DD-PBE0 on HSE06 geometries predicts that interstitial Fe in baddeleyite-type hafnia (charge -1, spin 1/2, about C1 symmetry, nucleus: Fe with 4 O at 1.95 to 2.20 Å and 5 Hf at 2.55 to 2.74 Å, part of the defect and with the most spin) (remark: transition-metal guests' couplings missed their lab check; the orbital term is left out, and may be large) has an isotropic hyperfine constant a of iron-57 of -30.0 MHz and an anisotropic ⁵⁷Fe hyperfine coupling constant b (A∥ = a + 2b) of -10.1 MHz.